DFT results

Task: estimate the r2SCAN ΔSCF on r2SCAN+rVV10 geometries result for a Si atom (in C3H7Cl2Si; bonded to C and 2 Cl, and to O of the surface) of reacted Si(nPr)Cl3 (split into C3H7Cl2Si (on O) and Cl (on Si)) on dehydrated amorphous SiO<sub>2</sub> with strained, exposed Si sites and 1.4 free OH/nm² (at a coverage of 0.69/nm²) (remark: not checked against measurements; one small patch, and a learned potential made the glass; the surface is metastable, as it has a lower form; other products may be lower).
Answer: core-level Si 2p3/2 binding-energy shift (relative to Si bonded to C and 3 Cl in gaseous Si(nPr)Cl3) -0.56 eV, initial-state part of the Si 2p3/2 shift (relative to Si bonded to C and 3 Cl in gaseous Si(nPr)Cl3) -0.02 eV and final-state (screening) part of the Si 2p3/2 shift (relative to Si bonded to C and 3 Cl in gaseous Si(nPr)Cl3) -0.54 eV